Simulation summary

Crystal  Space group  Case  Functional  Result
Bi3Cu(PO4)3Cl  #11  -  hybrid DFT (HSE06)  theoretical energy band gap 4.4 eV
Ca2AgSi3  Fmmm  -  DFT (r2SCAN)  shear elastic modulus 49 GPa; Young's modulus (Y) 119 GPa
Sr2YFe3O8  P4/mmm  -  r2SCAN+U  shear elastic modulus 73 GPa; Young's modulus (Y) 189 GPa
Rb2Fe2SnSi5O16  P1  neutral O vacancy  r2SCAN+U  total magnetic moment difference (cell with one vacancy minus perfect cell) 0.00 μ_B